Simulation summary

* splitting of adsorbed RhCl into rhodium and chlorine adatoms on the (211) face of rhodium already covered with 7.5 oxygen atoms per square nanometer, surface cell area 1.07 nm²: harmonic transition-state theory on rev-vdW-DF2 (remark: this method missed its lab check on clean surfaces' barriers; the layer rearranges into a higher form than its reference, and a lower one may exist; the barrier may be far too high, as the path may not begin at the reactant's lowest pose; the surface itself rearranges) log10(k$_{1}$/s⁻¹), forward step, T = 200 °C 4.7, log10(k$_{1}$/s⁻¹), forward step, T = 300 °C 6.1, log10(k$_{1}$/s⁻¹), forward step, T = 400 °C 7.1
* CCCHCHCC* dissociation into CHCHCC* and C2* on Mo(111): harmonic transition-state theory on optB88-vdW//rev-vdW-DF2 (remark: the same calculation in rev-vdW-DF2 missed its lab check on barriers) log10(k$_{1}$/s⁻¹), forward step, T = 200 °C -0.3, log10(k$_{1}$/s⁻¹), forward step, T = 300 °C 2.0, log10(k$_{1}$/s⁻¹), forward step, T = 400 °C 3.7, log10 of the reverse reaction rate per site in s⁻¹ at unit coverages and 300 °C 1.2